Simulation summary

La2LuAlO6 (C2/m) was studied in DFT (LDA), where its volume equals 12.3 Å³/atom.

ordered Mg0.5Cd0.5Te (P-4m2) was studied in LAK, where its volume equals 36.0 Å³/atom.